* NiAgCu6 in Pmm2, no. 25, +2% (010) biaxial strain, out-of-plane dimension fixed: HSE06 mean density of states in a window of roughly ±0.2 eV centred on E_F 0.286 states/eV per atom, strain energy 9.129 meV per atom, average in-plane stress (σ_xx + σ_yy)/2 (tensile > 0) 5.370 GPa
* Ir7RhNi2 in P3m1, no. 156, uniaxial [0001] strain of -1.5%: r²SCAN+SOC (remark: doubtful: the average over energy may be far from the value at the Fermi level itself, and can even change the other way) mean density of states in a window of roughly ±0.2 eV centred on E_F 1.243 states/eV per atom
* Fe3RhSi4 in R3, no. 146: vdW-DF-cx mean density of states in a window of roughly ±0.2 eV centred on E_F 0.763 states/eV per atom, near-E_F spin polarization 18.81 %, max. atomic spin moment m_s 0.478 μB
* Sc2C in P-3m1: rMS-RPBEl mean density of states in a window of roughly ±0.2 eV centred on E_F 0.805 states/eV per atom, mean magnitude of the group velocity on the Fermi surface 2.171 10⁵ m/s
* ZrCoNiZn in F222, no. 22, (110)-plane biaxial strain: -1.5%: r2SCAN mean density of states in a window of roughly ±0.2 eV centred on E_F 0.610 states/eV per atom, mean magnitude of the group velocity on the Fermi surface 3.454 10⁵ m/s, strain energy 4.389 meV per atom, average in-plane stress (σ_xx + σ_yy)/2 (tensile > 0) -2.804 GPa
* Ir4Au5Ni in P4/mmm, no. 123: PBEsol mean density of states in a window of roughly ±0.2 eV centred on E_F 1.458 states/eV per atom, near-E_F spin polarization -4.49 %, max. atomic spin moment m_s 0.170 μB
* SbGaSe2Te in R3m, at 4 GPa: LDA (remark: doubtful: the average over energy may be far from the value at the Fermi level itself, and can even change the other way) mean density of states in a window of roughly ±0.2 eV centred on E_F 0.279 states/eV per atom
* Ta5CN4 in R-3m, at 4.5 GPa: PBEsol mean density of states in a window of roughly ±0.2 eV centred on E_F 0.369 states/eV per atom
* Pd3InSn2 in P-6m2, at 4 GPa: r2SCAN mean density of states in a window of roughly ±0.2 eV centred on E_F 0.438 states/eV per atom
* CsHgZnSe2 in Cmme, no. 67: PBEsol mean density of states in a window of roughly ±0.2 eV centred on E_F 0.623 states/eV per atom
* WRu3 in Imm2, no. 44: PBEsol mean density of states in a window of roughly ±0.2 eV centred on E_F 0.802 states/eV per atom, mean magnitude of the group velocity on the Fermi surface 4.886 10⁵ m/s
* Mg3Y3RhAgAu in P-6: HSE06 mean density of states in a window of roughly ±0.2 eV centred on E_F 0.652 states/eV per atom
* Ta3SnGe5 in C2: HISS+SOC mean density of states in a window of roughly ±0.2 eV centred on E_F 0.294 states/eV per atom
* MgBi in P63/mmc: r2SCAN (remark: doubtful) mean density of states in a window of roughly ±0.2 eV centred on E_F 0.572 states/eV per atom
* FeNi2S4 in C2/m, no. 12: PBEsol mean density of states in a window of roughly ±0.2 eV centred on E_F 0.721 states/eV per atom, near-E_F spin polarization -18.00 %, max. atomic spin moment m_s 0.380 μB
* In3GaO in Pm-3m, on the lattice of Y3GaO: TM mean density of states in a window of roughly ±0.2 eV centred on E_F 0.526 states/eV per atom
* TaW2S4Se2 in P3m1: r²SCAN+D3(BJ) mean density of states in a window of roughly ±0.2 eV centred on E_F 0.273 states/eV per atom
* TiIr2B4 in Immm, no. 71, cell parameters taken from TiCo2B4: LDA mean density of states in a window of roughly ±0.2 eV centred on E_F 0.402 states/eV per atom
* NpRh2Ge2 in I4/mmm, no. 139, (110)-plane biaxial strain: +0.5%: AM05 mean density of states in a window of roughly ±0.2 eV centred on E_F 2.112 states/eV per atom, near-E_F spin polarization 78.52 %, max. atomic spin moment m_s 3.731 μB
* Ti2ZnN in P63/mmc, no. 194, (0001)-plane biaxial strain: +2%: r2SCAN mean density of states in a window of roughly ±0.2 eV centred on E_F 0.435 states/eV per atom, strain energy 10.75 meV per atom, average in-plane stress (σ_xx + σ_yy)/2 (tensile > 0) 6.771 GPa
* CeFeGe2 in Cmcm, no. 63: optB86b-vdW mean density of states in a window of roughly ±0.2 eV centred on E_F 1.505 states/eV per atom
* Ni2Ge in P4/nmm: AM05 mean density of states in a window of roughly ±0.2 eV centred on E_F 0.270 states/eV per atom
* WAlO4 in Cmmm, +1.5% uniaxial strain along [010], other dimensions held: LDA mean density of states in a window of roughly ±0.2 eV centred on E_F 0.227 states/eV per atom
* Ba2Ag4In3Ga in P-4m2, no. 115, uniaxial [110] strain of +1%: r2SCAN mean density of states in a window of roughly ±0.2 eV centred on E_F 0.644 states/eV per atom, strain energy 0.144 meV per atom, uniaxial stress (tension positive) 0.225 GPa
* GeWF6 in R-3, no. 148: r2SCAN mean density of states in a window of roughly ±0.2 eV centred on E_F 1.760 states/eV per atom
* γ-MoC in P-6m2, no. 187, [0001], [11-20] shear strain component = +5.4%: TM mean density of states in a window of roughly ±0.2 eV centred on E_F 0.217 states/eV per atom, mean magnitude of the group velocity on the Fermi surface 5.510 10⁵ m/s, strain energy 25.52 meV per atom, τ 14.59 GPa
* PtHg4Cu3 in Pmmm, no. 47: r2SCAN mean density of states in a window of roughly ±0.2 eV centred on E_F 0.281 states/eV per atom
* ScCuO3 in R-3c: PBEsol+U mean density of states in a window of roughly ±0.2 eV centred on E_F 0.264 states/eV per atom
* Ir3Fe3Cu2 in Cmmm, no. 65, (001)-plane biaxial strain: -3.6%: r2SCAN mean density of states in a window of roughly ±0.2 eV centred on E_F 0.657 states/eV per atom, near-E_F spin polarization -15.39 %, max. atomic spin moment m_s 2.992 μB
* Nb3MoRu2 in P4/mmm, no. 123, (001)-plane biaxial strain: +1%: LDA mean density of states in a window of roughly ±0.2 eV centred on E_F 0.815 states/eV per atom
* ordered Nb0.375Ta0.625 in P4/mmm, no. 123: LDA mean density of states in a window of roughly ±0.2 eV centred on E_F 1.409 states/eV per atom
* V2MnSn5Si in C2, +3.6% biaxial strain in the (001) plane, other dimensions held: BEEF-vdW mean density of states in a window of roughly ±0.2 eV centred on E_F 0.806 states/eV per atom, near-E_F spin polarization 28.02 %, max. atomic spin moment m_s 3.347 μB